{"formula": "Ta12O29", "sg": "C2/m", "case": "(001) surface, ending in 2 O over O, 2 O and 3 Ta", "xc": "DFT (r2SCAN)", "surface energy per unit area [J/m^2]": 0.70}
{"formula": "Ba2OTe (0 0 1) surface", "sg": "P4/nmm", "case": "Ba termination above Te, from the bulk band edges", "xc": "r²SCAN+rVV10", "conduction band minimum below the vacuum level [eV]": 2.06}
{"formula": "defect chalcopyrite ZnGa2Se4", "case": "Li_Zn defect", "xc": "r²SCAN with HSE06 band edges", "remark": "further charges may be stable", "unpaired electron count at charge 0": 1, "unpaired electron count at charge -1": 0.00}
{"formula": "o-HfO2", "sg": "Pca21", "case": "neutral V_Hf defect, Hf-rich", "xc": "DFT (r2SCAN)", "formation enthalpy [eV]": 15.85}
{"formula": "V2CuAl (1 0 -1) surface", "sg": "P21/m", "case": "half a layer of Al termination above Cu and, on the other side, half a layer of Al termination above V", "xc": "DFT (r2SCAN)", "mean surface excess energy per unit area [J/m^2]": 2.39, "mean surface stress (f_xx + f_yy)/2 (tension positive) [N/m]": 1.9}
{"formula": "Mg3ZrTi2N6", "sg": "C2/m", "case": "V_N defect, Wyckoff position 8j (0.25, 0.17, 0.27), chemical potential limit giving the lowest defect formation energy", "xc": "r²SCAN with HSE06 band edges", "remark": "further charges may be stable; By its imaginary polar vibration the perfect crystal would distort at 0 K, and these numbers are for the undistorted form", "formation energy (E_F = E_g/2) [eV]": -0.74}
{"formula": "K2NaNiF6 (1 1 0) surface", "sg": "I4/mmm", "case": "half a layer of K termination above F, from the bulk band edges", "xc": "r²SCAN+U", "conduction band minimum below the vacuum level [eV]": 4.53}
{"formula": "MgO", "sg": "Fm-3m", "case": "Al on Mg's site next to interstitial H", "xc": "hybrid DFT (HSE06)", "association energy (energy cost of separating the pair) for (Al_Mg–H_i)²⁺ from Al_Mg¹⁺ + H_i¹⁺ [eV]": -0.32, "association energy (energy cost of separating the pair) for (Al_Mg–H_i)⁰ from Al_Mg¹⁺ + H_i¹⁻ [eV]": 0.71}
{"formula": "K3NS2O6·H2O (0 1 0) surface", "sg": "P-1", "case": "OH termination above O, from the bulk band edges", "xc": "hybrid DFT (HSE06)", "conduction band minimum below the vacuum level [eV]": 0.11}
{"formula": "InS", "sg": "Pnnm", "case": "(110) surface, ending in S over S and In", "xc": "DFT (r2SCAN)", "surface energy per unit area [J/m^2]": 0.50}
{"formula": "Ba2YAg5S6 (1 0 -1) surface", "sg": "C2/m", "case": "Ag termination above Ag, from the bulk band edges", "xc": "DFT (r2SCAN)", "conduction band minimum below the vacuum level [eV]": 2.97}
{"formula": "ordered ZnSn0.5Si0.5As2", "sg": "I-4", "case": "V_Sn defect", "xc": "r²SCAN with HSE06 band edges", "remark": "further charges may be stable", "E_ZPL (hole capture, initial charge -3) [eV]": 0.80, "relaxation energy for hole capture in charge state -3 [eV]": 0.12, "mean energy of the phonons coupled to hole capture by a centre of charge -3 [meV]": 23, "lower-bound estimate of the Huang–Rhys parameter S for hole trapping in charge state -3": 5.3, "classical NMP hole-capture barrier (initial charge state -3) [eV]": 0.94, "emission peak energy for radiative hole capture in charge state -3 [eV]": 0.68}